Simulation summary

* (31-40) 180° domain wall in wurtzite ZnO, IDB*, kink density 1 per 3.5 cells, wall displacement via kink migration, ε_xx = ε_yy = -2% with z along the polar axis: LDA on r2SCAN+rVV10 geometries (remark: not checked against measurements) wall energy 238.4 mJ/m², domain-wall migration barrier per unit area 93.5 mJ/m²
* Cl-covered Si(110), reaction SiH3(g) + Cl* → SiH3Cl(g) (abstraction by a radical) at a surface Si atom, 1.25 nm² supercell: HSE06-D3(BJ)//r2SCAN+rVV10 with a ωB97M-V cluster correction (remark: not checked against measurements; includes the strain of a crowded layer) adsorption energy before reaction (negative if bound) -0.16 eV, reaction energy with both reactants and products at infinite separation -1.06 eV, energy of reaction from isolated reactants to adsorbed products, before any product desorbs -1.38 eV, desorption energy of the gaseous product 0.33 eV
* TiN (100), bare, RuO4 adsorbed on a full inhibitor layer of HCOOH (bound by HCOOH → CHO2* + ½ H2; 5.6 per nm²), surface cell area 1.78 nm²: r2SCAN+rVV10 (remark: its electronic state is in doubt; the adsorbed precursor is ionized, so this holds only at about one per cell) closest approach of the molecule's O to any inhibitor H atom 2.32 angstrom, h(Ru) of the precursor above the uppermost heavy atom of the unperturbed layer 2.9 angstrom, net QTAIM (Bader) charge of the adsorbed species -0.54 e
* (100)-oriented HfF4 surface, reaction Hf* + 4 F* + CH4(g) → Hf vacancy + HfF3(CH3)(g) + HF(g) at a top Hf atom (originally bonded to 6 F), 1.52 nm² supercell: rev-vdW-DF2//r2SCAN+rVV10 (remark: r2SCAN+rVV10 missed its lab check on which materials etch) overall reaction energy per removed atom 4.90 eV
* rock salt GaN with Zr on 12.5% of the cation sites and compensating vacancies on 4.17% of the cation sites, stress-free, one quasi-random Ga40Zr6N48 cell: r2SCAN+rVV10 average QTAIM atomic charge of Zr 2.40 e, average QTAIM atomic charge of Ga 1.73 e, average QTAIM atomic charge of N -1.74 e
* monoclinic ZrO2 in P21/c, substitutional Al on the Zr site: r2SCAN with HSE06 band edges (remark: this method missed its lab check) maximum stable charge state, q_max 1 e, lowest stable defect charge state -1 e
* amorphous In-Ga-Zn-O (In:Ga:Zn = 5:1:3), In atom (bonded to 5 O; to 6 O without the defect; 2.49 Å from the defect) at an O vacancy holding one H (charge +1; as H on metal; the missing O was bonded to 3 In and 1 Zn; nearest metals In at 1.9 Å, In at 2.5 Å, In at 2.5 Å, Zn at 2.6 Å and In at 3.3 Å): r²SCAN (remark: such values missed their lab check, which had only other elements; a learned potential made the glass; includes a lasting rearrangement of the glass) ¹¹⁵In quadrupolar coupling constant C_Q 227 MHz, quadrupole asymmetry parameter η 0.63
* HI adsorbed on Si-terminated ZrSi2(021) (axes c < a < b): detailed balance with unit sticking on optB88-vdW//rev-vdW-DF2 (remark: the same calculation in rev-vdW-DF2 missed its lab check on binding energies) log10(k_d/s⁻¹) for desorption at 200 °C 10.0, log10(k_d/s⁻¹) for desorption at 300 °C 10.8, log10(k_d/s⁻¹) for desorption at 400 °C 11.4
* regular Al-O bond near the interface of Al2O3 on As-terminated In0.5Ga0.5As(001), 1.0 Å into the amorphous Al2O3 from interface 1, the upper As-terminated (001) face of In0.5Ga0.5As against Al2O3, total charge 0, reaction: Al-O + HF → Al-F + H-O: HSE (remark: one path at one site in one model; the bonds that change differ from those named; not checked against measurements) E_IS − E(site⁰) − E(HF, gas) -0.07 eV, apparent reaction barrier measured from the isolated neutral site and gaseous HF 1.05 eV, energy change from the isolated neutral site and gaseous HF to the final state 0.25 eV
* amorphous In-Ga oxide (In:Ga = 1:5), Ga atom (neighbours O at 1.85, 1.86, 1.87 and 1.88 Å; nearest metal Ga at 2.73 Å; 3.91 Å from the defect) at an O vacancy (charge +1; the missing O was bonded to 1 In and 2 Ga; nearest metals Ga at 1.5 Å, Ga at 2.5 Å, In at 2.6 Å, In at 3.4 Å and Ga at 3.6 Å): LAK on r2SCAN geometries (remark: a learned potential made the glass; this form is never the stable one in HSE06) s-orbital spin population in the atom's PAW sphere 0.005 electrons, p spin population ρ_p inside the atom's PAW sphere 0.004 electrons, d spin density integrated over the atom's PAW sphere 0.001 electrons
* ZnGaInO4 in P2/m, substitutional S on the O site, ordered-cation cell, O site, neighbours 1 Ga + 3 In, d_avg = 2.15 Å, M = 1 μB (q = +5), M = 0 μB (q = +4), metastable at q = +4: DD-r2SCAN (remark: it has rearranged away from the named sites; one charge is never the lowest (negative U); an unsure charge correction) generalised configuration coordinate offset ΔQ between the +5 and +4 charge states 2.97 amu^½ Å, maximum atomic displacement between charge states +5 and +4 0.36 angstrom
* baddeleyite-type HfO2, T = 300 K, BTE-RTA: HSE06 (partly with r2SCAN force constants) + Boltzmann transport (3- and 4-phonon and isotope scattering) (remark: the host's anharmonic force constants fit less well than usual) phonon frequency at 10% cumulative lattice thermal conductivity 0.72 THz, phonon frequency at 50% cumulative lattice thermal conductivity 2.3 THz, phonon frequency at 90% cumulative lattice thermal conductivity 7.1 THz
* bare RuAl(110), C atom (bonded to H and 2 C, and to Ru of the surface; one of 2 alike) of intact adsorbed Pt(MeCp)Me3, coverage 1.00 per nm²: r2SCAN on r2SCAN+rVV10 geometries (remark: partly dissociated, with a bond stretched by over 18%; at best metastable, as a reacted form is lower) net Bader charge of the carbon atom in the ground state -0.11 e, net Bader charge of the core-ionized carbon atom, core-hole charge included -1.13 e, Bader electrons gained by the adsorbate upon core-hole creation (overestimates the charge transfer) 0.87, initial-state C 1s CLS range over like atoms (max − min) 0.11 eV
* Cu native-oxide surrogate, Cu2O(100) with 5.6 bridging OH per square nanometer, reaction Hf(MeCp)2Me(OMe) → Hf(MeCp)2(OMe)* + Me* (Hf(MeCp)2Me(OMe) = methoxo(methyl)bis(methylcyclopentadienyl)hafnium), 1.43 nm² surface unit cell, gas-phase pressure of 10 Pa: transition-state theory on r2SCAN+rVV10 (remark: this method missed its lab check on sticking probabilities; the product can fall back, so it assumes a further step that takes 1 s; with estimated vibrations) log₁₀ of the net reaction rate per surface site (s⁻¹) at 150 °C, side reactions ignored -3.2, log₁₀ of the net reaction rate per surface site (s⁻¹) at 250 °C, side reactions ignored -3.6, log₁₀ of the net reaction rate per surface site (s⁻¹) at 350 °C, side reactions ignored -5.5, log₁₀ of the net reaction rate per surface site (s⁻¹) at 450 °C, side reactions ignored -7.1
* Mg on free-standing 1L h-BN with an H-passivated single-ring hexavacancy, one H on each of its 6 edge atoms: HSE06+rVV10 on r2SCAN+rVV10 geometries (remark: not checked against measurements) trans-sheet penetration energy barrier measured from the as-landed position 2.07 eV
* bare Mo(110), surface Mo atom (bonded to 10 Mo, and to Si of the adsorbate; level with the adsorbate-free surface's top heavy atom) beside the adsorbed product of the step SiMe3(NMe2) → SiMe3* + NMe2*, coverage 0.89 per nm²: r2SCAN+rVV10 (remark: the product may have lower forms) shortest Mo–Mo bond length 2.65 angstrom, maximum Mo–Mo bond length 3.16 angstrom, d(Mo–Si_ads) 2.63 angstrom
* reaction CH3CH(CH3)NC(CH3)(O)NCH(CH3)CH3* → iPr-amd* + O* on Co(0001), iPr-amd: N,N'-diisopropylacetamidinate: RPBE//rev-vdW-DF2 (remark: not checked against measurements) reaction energy at infinite separation of the adsorbed species -1.70 eV
* tetragonal (P42/nmc) ZrO2 with S on 3.12% of the anion sites, stress-free, Zr32O62S2 cell: r²SCAN (remark: the same calculation in r2SCAN+rVV10 missed its lab check; the tetragonal cell is distorted, and is tetragonal only on average; functionals disagree widely) direction-averaged clamped-strain static permittivity 43.8, ε_min^S (static, smallest principal value) 20.2, intermediate principal value of the clamped static dielectric tensor 47.4, ε_max^S (static, largest principal value) 63.7
* H-covered GaN(000-1), reaction Ga(CH3)3(g) + H* → Ga(CH3)2* + CH4(g) (exchange with a surface group; the molecule's C atom bonds to the surface group's H atom, and the rest of the molecule stays on the surface) at a surface N atom, H on three top atoms in four, 1.05 nm² cell: r2SCAN+rVV10 QTAIM (Bader) charge of the reacting N atom at the transition state -1.60 e, QTAIM (Bader) charge of the reacting H atom at the transition state 0.34 e, QTAIM (Bader) charge of the reacting Ga atom at the transition state 1.43 e, QTAIM (Bader) charge of the reacting C atom at the transition state -0.39 e
* one Pd atom on unsupported monolayer 1H-MoS2 with a 21.8° tilt boundary of pentagon-heptagon pairs, Mo-Mo bonded: rev-vdW-DF2 on r2SCAN+rVV10 geometries (remark: the same calculation in r2SCAN+rVV10 missed its lab check) E_sheet + E_free atom − E_sheet+atom at the most stable site 3.65 eV, transition-state energy relative to the isolated atom, for passage through the sheet -1.56 eV, energy at the most stable site relative to an adatom on the pristine sheet -1.30 eV, energy of the penetration transition state referenced to the adatom on the pristine sheet 0.79 eV
* clean (110) surface of tungsten, MoOF4 adsorbed on a full inhibitor layer of aniline (bound by aniline → C6H6N* + ½ H2; 2.0 per nm²), 1.48 nm² surface unit cell, gas-phase pressure of 10 Pa: transition-state theory on rev-vdW-DF2//r2SCAN+rVV10 (remark: not checked against measurements; with estimated vibrations) common logarithm of the fraction of sites occupied by the intact molecule at equilibrium at 400 °C, disregarding reactions 0.0
* bare C54-phase TiSi2(001), surface Ti atom (bonded to H and 8 Si, and to As of the adsorbate; level with the adsorbate-free surface's top heavy atom) beside reacted AsH3 (split into AsH2 (on Si and Ti) and H (on Si and Ti)), surface concentration Γ = 0.64 nm⁻²: r2SCAN ΔSCF on r2SCAN+rVV10 geometries (remark: its lab check passed, but had no case like this; the thin slab distorts; the surface is metastable, as it has a lower form; its calibration, in a metal, may not carry over; other products may be lower) BE(Ti 2p3/2) relative to the Fermi edge with single-line experimental calibration 453.93 eV
* low quartz (SiO2), defect pair of substitutional Mg on the Si site and substitutional Al on the Si site, charge -1, C1 symmetry, atom: the defect's Al, with 4 O as neighbours: r²SCAN highest local vibrational mode (LVM) frequency with only this atom allowed to move 657 1/cm, second-highest vibrational wavenumber from the single-atom partial Hessian (all other atoms frozen) 545 1/cm, single-atom vibrational frequency in the softest direction with all other atoms frozen 420 1/cm
* oxygen vacancy point defect in non-crystalline Ga2O3, number of atoms: 180, sample index: 6, Fermi level: CBM, reference: ½O2: HSE (remark: a learned potential made the glass; not checked against measurements) formation energy of the energetically most favourable site, charge 0 2.91 eV
* ionization equilibrium [GeCl4(OH)(H2O)]⁻ ⇌ H⁺ + [GeCl4(OH)2]²⁻ in water: PBE0-D3(BJ)/SMD//B3LYP-D4 with no outer waters and a literature proton hydration energy (remark: the same calculation in ωB97M-V/SMD missed its lab check; the method's mean absolute error on like measurements is 4.1 log units) acid ionization constant (pK_a) at 25 °C 5.8
* β-ZrF4(-111), ligand transfer F* + BCl3 → Cl* + BFCl2, which hands Cl to a top Zr atom (originally bonded to 6 F), 1.80 nm² cell: transition-state theory on RPBE//r2SCAN+rVV10 (remark: r2SCAN+rVV10 missed its lab check on barriers) log10(rate/s⁻¹) per free site, from the gas at 1 Torr and 150 °C -8.6, log10(rate/s⁻¹) per free site, from the gas at 1 Torr and 250 °C -6.7, log10(rate/s⁻¹) per free site, from the gas at 1 Torr and 350 °C -5.4
* reaction HCOOH* → HCO* + OH* on Ru(0001) precovered with 1.3 (EtCp) per nm², supercell area of 1.59 nm²: rev-vdW-DF2 (remark: this method missed its lab check on clean surfaces' barriers; the clean surface's cell may differ in width) change in apparent activation energy relative to the clean surface, both measured from the gas phase 0.01 eV
* amorphous In-Ga-Zn-O (In:Ga:Zn = 1:1:2), In atom (neighbours O at 2.11, 2.12, 2.17, 2.24 and 2.31 Å; nearest metal In at 3.27 Å; 2.46 Å from the defect) at an O vacancy (charge +1; the missing O was bonded to 2 In and 2 Zn; nearest metals Zn at 1.9 Å, In at 2.0 Å, In at 2.5 Å, Zn at 3.0 Å and Ga at 3.4 Å): r²SCAN (remark: a learned potential made the glass; this form is never the stable one in HSE06) s-orbital spin population in the atom's PAW sphere 0.005 electrons, p spin population ρ_p inside the atom's PAW sphere 0.005 electrons, d spin density integrated over the atom's PAW sphere 0.003 electrons
* zinc blende AlP, substitutional W on the Al site, at the chemical-potential limit giving the lowest formation energy, Δμ(W) = -0.43 eV, Δμ(Al) = -1.08 eV (elemental references): r2SCAN with HSE06 band edges (remark: the defect may not keep this charge in a larger cell; an unsure finite-size correction; not checked against measurements) formation energy in the +3 charge state with the Fermi level at the valence band maximum 1.56 eV
* Cu_i in amorphous InGaZnO4, charge: +1, configurational average over supercells: r2SCAN+rVV10 on r2SCAN geometries (remark: not checked against measurements; a learned potential made the glass; a lower path may be missing) energy barrier to migrate 10 Å from the most stable site 1.85 eV
* TiSi in Pnma, free-standing (001) slab, 0.75 nm thick,, 12 atomic planes, top and bottom Si/Ti-terminated and truncated 1.13 Å above the next Si/Ti plane: RPBE on rescaled r2SCAN geometries (remark: this method missed its lab check on elements' work functions) work function Φ 3.77 eV
* gaseous YCl3(SMe2), name: trichloro(dimethyl sulfide)yttrium: r2SCAN-D4//ωB97X-D3(BJ) (remark: not checked against measurements) ionisation energy (vertical) 9.82 eV, adiabatic ionization potential 9.02 eV, electron affinity (adiabatic, anion in loosely held pieces) 1.45 eV